At the HSE06+D3(BJ) level, Cu2SnCl6 in R3 shows an incompressibility of 22 GPa.
At the GGA-PBEsol level, TaVCN in P63mc shows an incompressibility of 311 GPa.
At the PET-OMAD-S (machine-learned potential) level, BaSn2Te3 in P-3m1 shows an incompressibility of 37 GPa.
According to GFN1-xTB (tight binding), HfSi3CGe3 in R3m has an incompressibility of 82 GPa.
At the r²SCAN level, Ta2SiC in P6_3/mmc shows an incompressibility of 236 GPa.
At the GGA-PBEsol level, Ti3NiN in Cmcm shows an incompressibility of 194 GPa.
According to HSE, CdPbSTe in Pmm2 has an incompressibility of 31 GPa.
At the HSE level, WPtCuZn in F-43m (remark: doubtful: the cell is unstable against strain in DFT) shows an incompressibility of 215 GPa.
At the MACE-MPA-0 (machine-learned potential) level, CdAlNO in Pmc21 shows an incompressibility of 125 GPa.
At the HSE level, Ta3FeRh2 in P4/mmm shows an incompressibility of 258 GPa.
At the GGA-PBEsol level, RbCa2O6I in R-3 shows an incompressibility of 66 GPa.
At the GGA-PBEsol level, ordered Sc3ZnAl1.5In0.5 in I4mm shows an incompressibility of 81 GPa.
At the GGA-PBEsol level, In7PAs5Sb in R3m shows an incompressibility of 54 GPa.
At the HSE level, CsAgHfF6 in P312 shows an incompressibility of 18 GPa.
According to GGA-PBEsol, CuPtSn8 in C222 has an incompressibility of 67 GPa.
At the PET-OMAD-S (machine-learned potential) level, CsBeCl3 in Cmc2_1 shows an incompressibility of 9 GPa.